First-principles data

Formula  Symmetry  Functional  Result
Se$_{3}$Sn  P2$_{1}$/m  r²SCAN+rVV10  average vibrational frequency of the tin atoms 91 cm-1; average vibrational frequency of the selenium atoms 121 cm-1
Ca(H$_{2}$PO$_{4}$)$_{2}$·H$_{2}$O  P-1  r²SCAN+rVV10  average vibrational frequency of the calcium atoms 217 cm-1; average vibrational frequency of the hydrogen atoms 1636 cm-1; average vibrational frequency of the phosphorus atoms 634 cm-1; average vibrational frequency of the oxygen atoms 489 cm-1
antiperovskite CMgNi$_{3}$  -  DFT-r2SCAN  average vibrational frequency of the magnesium atoms 259 cm-1; average vibrational frequency of the nickel atoms 159 cm-1; average vibrational frequency of the carbon atoms 587 cm-1
KSnPS4  P21/c  DFT-r2SCAN  average vibrational frequency of the potassium atoms 85 cm-1; average vibrational frequency of the tin atoms 84 cm-1; average vibrational frequency of the phosphorus atoms 403 cm-1; average vibrational frequency of the sulfur atoms 224 cm-1
monoclinic GeP  C2/m  r²SCAN+rVV10  average vibrational frequency of the germanium atoms 194 cm-1; average vibrational frequency of the phosphorus atoms 288 cm-1
Ca2Bi2Se5  P-3m1  r²SCAN+rVV10  average vibrational frequency of the calcium atoms 179 cm-1; average vibrational frequency of the bismuth atoms 75 cm-1; average vibrational frequency of the selenium atoms 125 cm-1
HoMnO3  Pnma  r²SCAN+U  average vibrational frequency of the holmium atoms 132 cm-1; average vibrational frequency of the manganese atoms 293 cm-1; average vibrational frequency of the oxygen atoms 422 cm-1
YSb3O9  P21/m  DFT-r2SCAN  average vibrational frequency of the yttrium atoms 186 cm-1; average vibrational frequency of the antimony atoms 242 cm-1; average vibrational frequency of the oxygen atoms 466 cm-1
BeIn$_{2}$S$_{4}$  I-42m  DFT-r2SCAN  average vibrational frequency of the beryllium atoms 476 cm-1; average vibrational frequency of the indium atoms 126 cm-1; average vibrational frequency of the sulfur atoms 254 cm-1
hexagonal Er(OH)₃  P6₃/m  DFT-r2SCAN  average vibrational frequency of the erbium atoms 132 cm-1; average vibrational frequency of the oxygen atoms 408 cm-1; average vibrational frequency of the hydrogen atoms 1623 cm-1
AgAuO$_{4}$Y$_{2}$  P-6m2  DFT-r2SCAN  average vibrational frequency of the silver atoms 101 cm-1; average vibrational frequency of the yttrium atoms 179 cm-1; average vibrational frequency of the gold atoms 87 cm-1; average vibrational frequency of the oxygen atoms 423 cm-1
CuMnSe$_{4}$SnZn  I-4  r²SCAN+rVV10  average phonon frequency 134 cm-1; Debye temp. (from avg. phonon frequency) 257 K; width of the widest forbidden frequency range between phonon bands 0 cm-1; zero-point vibrational energy (ZPVE) 25.0 meV per atom; specific heat capacity at constant volume c$_{V}$ (T = 298 K) 0.309 kJ/(kg K)
CuHfSe$_{3}$Tl  Cmcm  DFT-r2SCAN  average vibrational frequency of the thallium atoms 38 cm-1; average vibrational frequency of the copper atoms 123 cm-1; average vibrational frequency of the hafnium atoms 96 cm-1; average vibrational frequency of the selenium atoms 147 cm-1
SrP2O6  P21/c  DFT-r2SCAN  average vibrational frequency of the strontium atoms 125 cm-1; average vibrational frequency of the phosphorus atoms 637 cm-1; average vibrational frequency of the oxygen atoms 521 cm-1
AgO$_{14}$P$_{4}$Ru$_{2}$  P-1  DFT-r2SCAN  average phonon frequency 492 cm-1; Debye temp. (from avg. phonon frequency) 944 K; width of the widest forbidden frequency range between phonon bands 139 cm-1; zero-point vibrational energy (ZPVE) 91.5 meV per atom; specific heat capacity at constant volume c$_{V}$ (T = 298 K) 0.514 kJ/(kg K)
MgNi2P  Pnma  DFT-r2SCAN  average vibrational frequency of the magnesium atoms 241 cm-1; average vibrational frequency of the nickel atoms 183 cm-1; average vibrational frequency of the phosphorus atoms 330 cm-1
Cd$_{2}$OTe  I-42d  DFT-r2SCAN  average phonon frequency 170 cm-1; Debye temp. (from avg. phonon frequency) 325 K; width of the widest forbidden frequency range between phonon bands 168 cm-1; zero-point vibrational energy (ZPVE) 31.5 meV per atom; specific heat capacity at constant volume c$_{V}$ (T = 298 K) 0.250 kJ/(kg K)
La2Cu(SeO3)4  P21/c  DFT-r2SCAN  average vibrational frequency of the lanthanum atoms 127 cm-1; average vibrational frequency of the copper atoms 214 cm-1; average vibrational frequency of the selenium atoms 254 cm-1; average vibrational frequency of the oxygen atoms 421 cm-1
M'-type O$_{4}$TaTm  -  DFT-r2SCAN  average vibrational frequency of the thulium atoms 136 cm-1; average vibrational frequency of the tantalum atoms 188 cm-1; average vibrational frequency of the oxygen atoms 467 cm-1
Cl$_{4}$Y  C2/m  r²SCAN+rVV10  average vibrational frequency of the yttrium atoms 152 cm-1; average vibrational frequency of the chlorine atoms 158 cm-1
CaMg2MnS4  I4/mmm  DFT-r2SCAN  average vibrational frequency of the calcium atoms 218 cm-1; average vibrational frequency of the magnesium atoms 190 cm-1; average vibrational frequency of the manganese atoms 128 cm-1; average vibrational frequency of the sulfur atoms 219 cm-1
Co$_{5}$O$_{8}$Sb  C2/c  r²SCAN+U  average vibrational frequency of the cobalt atoms 215 cm-1; average vibrational frequency of the antimony atoms 237 cm-1; average vibrational frequency of the oxygen atoms 449 cm-1
Ca3MoN3  Cmcm  DFT-r2SCAN  average phonon frequency 297 cm-1; Debye temp. (from avg. phonon frequency) 569 K; width of the widest forbidden frequency range between phonon bands 112 cm-1; zero-point vibrational energy (ZPVE) 55.2 meV per atom; specific heat capacity at constant volume c$_{V}$ (T = 298 K) 0.560 kJ/(kg K)
NaO$_{8}$S$_{2}$Y  P2$_{1}$/m  DFT-r2SCAN  average vibrational frequency of the sodium atoms 163 cm-1; average vibrational frequency of the yttrium atoms 183 cm-1; average vibrational frequency of the sulfur atoms 693 cm-1; average vibrational frequency of the oxygen atoms 511 cm-1
LiInMo2O8  C2/c  DFT-r2SCAN  average vibrational frequency of the lithium atoms 288 cm-1; average vibrational frequency of the indium atoms 166 cm-1; average vibrational frequency of the molybdenum atoms 278 cm-1; average vibrational frequency of the oxygen atoms 456 cm-1
thiospinel CuS$_{4}$Ti$_{2}$  -  DFT-r2SCAN  average vibrational frequency of the copper atoms 147 cm-1; average vibrational frequency of the titanium atoms 182 cm-1; average vibrational frequency of the sulfur atoms 267 cm-1
AlCdSbSe  R3m  r²SCAN+rVV10  average vibrational frequency of the cadmium atoms 96 cm-1; average vibrational frequency of the aluminum atoms 293 cm-1; average vibrational frequency of the antimony atoms 121 cm-1; average vibrational frequency of the selenium atoms 145 cm-1
Ag2TeO4  C2/m  DFT-r2SCAN  average vibrational frequency of the silver atoms 101 cm-1; average vibrational frequency of the tellurium atoms 230 cm-1; average vibrational frequency of the oxygen atoms 418 cm-1
Ca$_{2}$GaO$_{6}$Sb  P2$_{1}$/c  DFT-r2SCAN  average vibrational frequency of the calcium atoms 221 cm-1; average vibrational frequency of the gallium atoms 225 cm-1; average vibrational frequency of the antimony atoms 250 cm-1; average vibrational frequency of the oxygen atoms 431 cm-1
AlCr2VO6  R3  r²SCAN+U  average vibrational frequency of the aluminum atoms 405 cm-1; average vibrational frequency of the chromium atoms 321 cm-1; average vibrational frequency of the vanadium atoms 301 cm-1; average vibrational frequency of the oxygen atoms 495 cm-1
FO$_{2}$RbS  P2$_{1}$/m  DFT-r2SCAN  average vibrational frequency of the rubidium atoms 75 cm-1; average vibrational frequency of the sulfur atoms 468 cm-1; average vibrational frequency of the oxygen atoms 437 cm-1; average vibrational frequency of the fluorine atoms 211 cm-1
ordered Cd$_{0.5}$Zn$_{0.5}$Se  Pmn2$_{1}$  r²SCAN+rVV10  average vibrational frequency of the cadmium atoms 103 cm-1; average vibrational frequency of the zinc atoms 141 cm-1; average vibrational frequency of the selenium atoms 155 cm-1